| Crystal | Case | Method | Remark | Contact hyperfine coupling to the Zn-67 nucleus [MHz] | Principal ⁶⁷Zn hyperfine coupling constant of smallest magnitude [MHz] | ⁶⁷Zn hyperfine tensor eigenvalue of second-largest magnitude [MHz] | Largest-magnitude principal component of the zinc-67 hyperfine interaction [MHz] |
|---|---|---|---|---|---|---|---|
| amorphous phase of InGaZnO4 (3 K/ps quench) | Zn atom (neighbours O at 1.93, 1.98, 2.05 and 2.20 Å; nearest metal Ga at 2.78 Å; 1.87 Å from the defect) at an O vacancy (charge +1; the missing O was bonded to 1 In, 1 Ga and 2 Zn; nearest metals Zn at 1.9 Å, Ga at 2.0 Å, In at 2.5 Å, Zn at 2.9 Å and Ga at 3.7 Å) | HSE06 on r2SCAN geometries | not checked against measurements; a learned potential made the glass; the isotropic part lacks core polarization; this form is never the stable one in HSE06 | 40.8 | 33.3 | 38.3 | 50.7 |